Simulation summary

* underdense amorphous InGaZnO₄ of density 5.53 g/cm³, O atom (bonded to 1 Ga and 2 Zn at 1.84 to 1.97 Å), defect-free, melt-quenched sample 5: r2SCAN with semicore states (remark: such values missed their lab check; a learned potential made the glass) oxygen-17 quadrupolar coupling C_Q 4.47 MHz